Simulation summary

orthorhombic EuAu4Si2 [#65] by r²SCAN => shear modulus 33 GPa, E-modulus 90 GPa